Calculated properties

[r2SCAN meta-GGA] tetragonal Sr₆AgZn [I4/mmm]: magnetic moment = 0.0 μB/atom
[r²SCAN+SOC] orthorhombic CrPd₄Ag [Pmmm]: orbital moments (spins along a, Cr) = 0.032 μB, orbital moments (spins along b, Cr) = 0.011 μB